DFT results

- otherwise H-terminated Si(110), band of the Si-H stretch of SiH bonded to three Si (one mode per cell) at the reacting site after the step GeH3* → GeH* + H2(g) (at two bonded surface atoms (Si-GeH3 and Si-H)), simulation cell of 1.3 nm²: r²SCAN+rVV10 (remark: not checked against measurements; this method's intensities are noisy on Si and Ge, and weak ones by twofold or more; the product may have lower forms) IR intensity per cell from the dynamic dipole normal to the surface 4.0 km/mol